| Crystal | Space group | System | Functional | Remark | Surface energy [J/m²] |
|---|---|---|---|---|---|
| monoclinic AlPO₄ (001) surface | P2₁, monoclinic | 13.5 Å slab | PBE+D3 | doubtful: it includes the strain energy of another functional's geometry | 0.97 |